Simulation summary

At the HSE06 ΔSCF on r2SCAN+rVV10 geometries level, a surface O atom (bonded to H and 3 La; 0.4 Å above the adsorbate-free surface's top heavy atom) beside reacted acetylacetone (enol) (split into C5H7O2 (on La) and H (on O)) on La2O3(0001) (hexagonal phase, clean surface) (surface coverage 0.83 nm⁻²) (remark: its lab check passed, but had no case like this; other products may be lower; a little less sure, as it converged slowly) shows a BE(O 1s) relative to E_vac of the surface prior to adsorption (single-line experimental calibration) of 535.84 eV. At the r2SCAN+rVV10 level, the reaction MgCl2(THF)* + 2 H* (on O) → Mg vacancy holding 2 H + MgCl2(THF)(g) at a top Mg atom (originally bonded to 5 O) on clean MgO(100) surface (1.41 nm² surface cell) (remark: not checked against measurements; a state may be metastable) shows an etch product desorption energy of 3.27 eV. According to rev-vdW-DF2, an ordered monolayer of the silanetriol C7H10O3Si (O-H* + R-Si(OH)3 → O-Si(OH)2R* + H2O, R = benzyl) on β-Si3N4(0001) with 6.0 OH and 6.0 NH per nm² (4 molecules per nm², 2 per cell) (remark: this kind of calculation missed its lab check; such tilts were far too large; the silanes aren't cross-linked) has a mean θ_tilt (tail axis to surface normal) of 29 degrees. According to r2SCAN+rVV10, the band of the rock of CH3 bonded to N (the highest in wavenumber of 4 such; one mode per cell) at the reacting site before the step NMe2* → NMe* + CH3* (earlier: NMe2 is adsorbed alone) on Mo(110) (clean) (cell area 1.1 nm²) (remark: not checked against measurements) has a per-cell infrared absorption intensity for light polarized normal to the surface of 5.9 km/mol.